DFT results

At the r2SCAN ΔSCF on r2SCAN+rVV10 geometries level, a C atom (bonded to H and 2 C, and to Si of the surface) of intact adsorbed HfCp(NMe2)3 on beta-Si$_{3}$N$_{4}$ (0001) (clean surface) (coverage 0.67 per nm²) (remark: not checked against measurements; the surface is metastable, as it has a lower form; partly dissociated, with a bond stretched by over 18%; at best metastable, as a reacted form is lower) shows a C 1s ΔBE relative to C bound to H, 2 C and Hf in gaseous CpHf[N(CH3)2]3 of 0.01 eV, an initial-state part of the C 1s shift (relative to C bonded to H, 2 C and Hf in gaseous HfCp(NMe2)3) of 0.97 eV and a C 1s CLS, final-state (screening) term, relative to C bonded to H, 2 C and Hf in gaseous HfCp(NMe2)3 of -0.96 eV.